At the GGA-PBEsol level, Pb2AlNbO6 in P4/mmm (+2% biaxial strain in the (001) plane) shows a strain energy of 10.44 meV per atom and an average in-plane stress (σ_xx + σ_yy)/2 (tensile > 0) of 6.594 GPa.